Computed values

Q: What does PBEsol give for WMo2Si6 [C222] (+0.8% uniaxial strain along [010])?
A: The longest Mo–X distance (X = first-shell neighbor) is 2.672 Å and the strain averaged over the two transverse directions is -0.147 %.

Task: estimate the rev-vdW-DF2 result for WMo3Te8 [Pmm2] (+1.6% biaxial strain in the (010) plane).
Answer: longest Mo–X distance (X = first-shell neighbor) 2.745 Å and strain perpendicular to the (010) plane -0.824 %

Task: estimate the PBE result for monoclinic WMo$_{3}$N$_{4}$ [C2/m] (+1.5% biaxial strain parallel to (001)).
Answer: longest Mo–X distance (X = first-shell neighbor) 2.220 Å and strain perpendicular to the (001) plane -0.944 %

Task: estimate the r2SCAN result for Zr3NbMo2N6 [Cm] (+0.5% biaxial strain in the (010) plane).
Answer: longest Mo–X distance (X = first-shell neighbor) 2.386 Å and strain perpendicular to the (010) plane -0.288 %

Q: What does r2SCAN give for monoclinic Nb$_{2}$Mo$_{3}$ [C2/m] (+1% uniaxial strain parallel to [100])?
A: The longest Mo–X distance (X = first-shell neighbor) is 2.811 Å and the strain averaged over the two transverse directions is -0.354 %.

Q: What does PBEsol give for orthorhombic W$_{2}$MoO$_{9}$ [Cmmm] (+1.6% biaxial strain parallel to (001))?
A: The longest Mo–X distance (X = first-shell neighbor) is 1.922 Å and the strain perpendicular to the (001) plane is -0.182 %.

Task: estimate the r2SCAN+D3(BJ) result for monoclinic Mo$_{4}$Se$_{5}$S$_{3}$ [Cm] (-1% uniaxial strain parallel to [010]).
Answer: longest Mo–X distance (X = first-shell neighbor) 2.532 Å and strain averaged over the two transverse directions 0.246 %

Task: estimate the PBE+D3(BJ) result for orthorhombic MoW$_{3}$S$_{8}$ [Imm2] (+2.4% uniaxial strain parallel to [001]).
Answer: longest Mo–X distance (X = first-shell neighbor) 2.428 Å and strain averaged over the two transverse directions -0.402 %

Q: What does PBE+D3(BJ) give for Mo3ReS8 [Imm2] (+0.75% strain applied along the [100] axis)?
A: The longest Mo–X distance (X = first-shell neighbor) is 2.434 Å and the strain averaged over the two transverse directions is -0.176 %.

Task: estimate the r2SCAN result for orthorhombic TaNbMo$_{2}$Al$_{12}$ [Pmmm] (-3% biaxial strain parallel to (001)).
Answer: longest Mo–X distance (X = first-shell neighbor) 2.840 Å and strain perpendicular to the (001) plane 1.368 %

Task: estimate the PBE+D3(BJ) result for monoclinic MoReP$_{2}$Cl$_{2}$ [Cm] (-4.5% biaxial strain parallel to (100)).
Answer: longest Mo–X distance (X = first-shell neighbor) 2.482 Å and strain perpendicular to the (100) plane 3.431 %

Q: What does PBE give for Ti2HfMoC4 [P2/m] (+1.2% uniaxial strain along [001])?
A: The longest Mo–X distance (X = first-shell neighbor) is 2.214 Å and the strain averaged over the two transverse directions is -0.251 %.

Task: estimate the r2SCAN result for orthorhombic TaWMo$_{2}$P$_{4}$ [Pmm2].
Answer: longest Mo–X distance (X = first-shell neighbor) 2.483 Å

Task: estimate the PBE+D3(BJ) result for monoclinic MoReS$_{2}$Se$_{2}$ [Cm] (+1.6% biaxial strain parallel to (100)).
Answer: longest Mo–X distance (X = first-shell neighbor) 2.584 Å and strain perpendicular to the (100) plane -1.216 %

Q: What does PBE give for WMoN2 [Pnnm] (+0.8% biaxial strain in the (001) plane)?
A: The longest Mo–X distance (X = first-shell neighbor) is 2.200 Å and the strain perpendicular to the (001) plane is -0.619 %.

Q: What does PBEsol give for a sheet of MoO3 (-0.75% biaxial strain in its plane) (remark: doubtful)?
A: The longest Mo–X distance (X = first-shell neighbor) is 2.087 Å.